Simulation summary

We ran HSE06 on SrZnSbH (space group Pmn21) and found that its volume is 21.6 Å³/atom.

We ran HSEsol on RbSbS3 (space group P21) and found that its volume is 29.2 Å³/atom.

We ran GGA-PBE on Gd4Cu2S7 (space group C2/m) and found that its volume is 21.8 Å³/atom.

We ran r²SCAN on V2WPN (space group Cmcm) and found that its volume is 11.6 Å³/atom.